First-principles data

Task: estimate the r2SCAN molecular dynamics result for the recoil ejection of OH from the surface of hydroxylated α-Al2O3(0001), with 5.1 terminal OH and 5.1 bridging OH per nm² (kick along the outward normal to the group OH as a whole, which has 1 O-Al bond to the surface and whose O lies 0.61 Å below the highest atom, 1.37 nm² cell at 0 K, one trajectory after a recoil of 6.835 eV).
Answer: pull-back force on OH at 6.39 fs 4.29 eV/Å, pull-back force on OH at 14.08 fs 3.29 eV/Å, pull-back force on OH at 23.03 fs 2.34 eV/Å, pull-back force on OH at 36.53 fs 0.97 eV/Å and pull-back force on OH at 51.53 fs 0.54 eV/Å